First-principles data

## Ag2Al2SeS3 (C2, #5)
HSEsol results
theoretical direct band gap: 2.852 eV